With r2SCAN+U, we obtain for BiMn2O2(PO4) (space group Pnma) an rms displacement u_rms of Bi along [100] at T = 298 K of 0.084 angstrom, an rms displacement of Bi along the b axis at 298 K of 0.083 angstrom, a root mean square atomic displacement (Bi, ∥ c, 298 K) of 0.087 angstrom, an rms displacement u_rms of Mn along [100] at T = 298 K of 0.102 angstrom, an rms displacement of Mn along the b axis at 298 K of 0.090 angstrom and a root mean square atomic displacement (Mn, ∥ c, 298 K) of 0.080 angstrom. With r2SCAN + spin-orbit coupling, we obtain for CuAg2AsO4 (space group P1) (remark: The undoped crystal's own electrons and holes change the coefficient by 10 μV/K or more up to 10¹⁸ per cm³ at 300 K, up to 10²⁰ at 600 K and up to 10²¹ at 900 K, and the second set's often at heavier doping and lower temperature too. Those values, of which some even have their sign reversed, hang on the gap, and on giving electrons and holes the same relaxation time. r2SCAN usually makes a gap too narrow. HSE06 gives these bands a gap of 1.07 eV) a Seebeck coefficient α without doping (third most conductive axis, T = 300 K) of -359 μV/K, a Seebeck coefficient α without doping (third most conductive axis, T = 600 K) of -278 μV/K and a Seebeck coefficient α without doping (third most conductive axis, T = 900 K) of -234 μV/K. With r2SCAN + spin-orbit coupling, we obtain for Ga4As3N (space group P-43m) (remark: The undoped crystal's own electrons and holes change the coefficient by 10 μV/K or more up to 10²¹ per cm³ at 300 K, up to 10²¹ at 600 K and up to 10²¹ at 900 K, and the second set's often at heavier doping and lower temperature too. Those values hang on the overlap, and on giving electrons and holes the same relaxation time. r2SCAN can close a real gap. HSE06 gives these bands no gap) an intrinsic thermopower at 300 K with a scattering rate proportional to the density of states of -51 μV/K, an intrinsic thermopower at 600 K with a scattering rate proportional to the density of states of -85 μV/K and an intrinsic thermopower at 900 K with a scattering rate proportional to the density of states of -81 μV/K. Calculations on FeY2SbO7 (space group Imma) with r2SCAN+U and HSE06 yield a static k value of 22.